Simulation summary

A (110) slab of tetragonal Zr₃Si (space group P4₂/n) (7.7-Å-thick slab) was studied in r²SCAN, where its work function equals 3.4 eV.
Within GGA-PBEsol, a (100) slab of triclinic CuV₂O₆ (space group P1̄) (13.8-Å-thick slab) is found to have a mean distance to the nearest neighbour of 1.717 Å, a distance between the film's outermost nuclei of 12.65 Å and a shortest distance between two atoms of 1.657 Å.
Fe3Ni2 (space group C2/m) was studied in EAM (force field) (remark: without LO-TO splitting), where its highest zone-center phonon equals 300 cm-1.
Within vdW-DF2, an ultrathin sheet of trigonal Ga₂SeS (space group P3̄m1) (layer number N = 1) (remark: doubtful) is found to have an electron affinity of 4.1 eV.